Simulation summary

[PBEsol] Cd4SSe3 (Pm), +0.8% biaxial strain in the (001) plane (remark: without LO-TO splitting): maximum zone-center phonon frequency (no LO-TO splitting) = 261 cm⁻¹